Formula, Case, Functional, Remark, Result
an interstitial H2 molecule in amorphous InGaZnO4 of low density (5.24 g/cm³), mean over sites beside voids, r²SCAN, a learned potential made the glass; not checked against measurements, lowest reaction barrier for forming a metal–hydrogen bond and a hydroxyl from H2 in a single step at charge 0 0.49 eV; lowest activation barrier ΔE‡ for single-step H2 migration (charge 0) 0.90 eV
O vacancy capturing one H in amorphous Ga-Zn-O (Ga:Zn = 5:1), averaged over sites, HSE06, a learned potential made the glass; not checked against measurements, "min. single-hop energy barrier for hydroxyl formation from H bound to metal, charge state +1 1.25 eV; easiest single-hop barrier for hydrogen migration among the metal cations, charge state +1 1.54 eV"
interstitial H2 in amorphous Ga-Zn-O (Ga:Zn = 1:2), averaged over void-adjacent sites, HISS, a learned potential made the glass; not checked against measurements, lowest reaction barrier for forming a metal–hydrogen bond and a hydroxyl from H2 in a single step at charge 0 0.51 eV; lowest activation barrier ΔE‡ for single-step H2 migration (charge 0) 0.84 eV
"two H at a single O vacancy site in amorphous In Ga Zn oxide with In, Ga and Zn in the atomic ratio 2:1:3", averaged over sites, HSE06, a learned potential made the glass; not checked against measurements; a larger cell would probably lower r2SCAN's barrier at some sites, "metal-to-oxygen transfer barrier for one of two metal-bound H (lowest single hop, giving M–H and OH, charge state 0) 1.11 eV"
V_O containing one H in a-In2O3, averaged over sites, HSE06 (relaxed in HSE06), a learned potential made the glass; not checked against measurements; in r2SCAN it would probably ionise first at some sites, "min. single-hop energy barrier for hydroxyl formation from H bound to metal, charge state +1 1.23 eV"
V_O in a-In-Ga-O (In:Ga = 1:2), averaged over sites, DD-PBE0, a learned potential made the glass; not checked against measurements, "minimum single-hop barrier for vacancy migration, q = +2 0.74 eV"
an O vacancy holding one H in amorphous In-Ga oxide (In:Ga = 2:1), mean over 9 sites with 2 In + 1 Ga around the site, HSE06, a learned potential made the glass; not checked against measurements; in r2SCAN it would probably ionise first at some sites, "min. single-hop energy barrier for hydroxyl formation from H bound to metal, charge state +1 1.18 eV"
O vacancy capturing one H in amorphous Ga-Zn-O (Ga:Zn = 1:1), averaged over sites, HSE06 (relaxed in HSE06), a learned potential made the glass; not checked against measurements, "min. single-hop energy barrier for hydroxyl formation from H bound to metal, charge state +1 1.46 eV; easiest single-hop barrier for hydrogen migration among the metal cations, charge state +1 1.92 eV"
interstitial H in amorphous In-Ga-Zn oxide (In:Ga:Zn = 1:3:2), mean over sites, HSE06 (relaxed in HSE06), a learned potential made the glass; not checked against measurements; in r2SCAN it would probably ionise first at some sites, "easiest single-hop barrier for hydrogen migration among the metal cations, charge state -1 0.78 eV"
O vacancy binding two H atoms in amorphous In-Zn-O (In:Zn = 1:5), averaged over sites, DD-PBE0, a learned potential made the glass; not checked against measurements; in r2SCAN it would probably ionise first at some sites; a larger cell would probably lower r2SCAN's barrier at most sites, "H2 formation barrier from two metal-bound H (lowest single hop, charge state 0) 1.42 eV"
an interstitial H2 molecule in amorphous In-Zn oxide (In:Zn = 1:1), mean over sites beside voids, r²SCAN, a learned potential made the glass; not checked against measurements, lowest reaction barrier for forming a metal–hydrogen bond and a hydroxyl from H2 in a single step at charge 0 0.41 eV; lowest activation barrier ΔE‡ for single-step H2 migration (charge 0) 1.13 eV
interstitial H in amorphous In-Ga-Zn oxide (In:Ga:Zn = 5:1:3), mean over 7 sites with 2 In around the site, HSE06, a learned potential made the glass; not checked against measurements; in r2SCAN it would probably ionise first at some sites; a larger cell would probably lower r2SCAN's barrier at some sites, "easiest single-hop barrier for hydrogen migration among the metal cations, charge state -1 0.81 eV"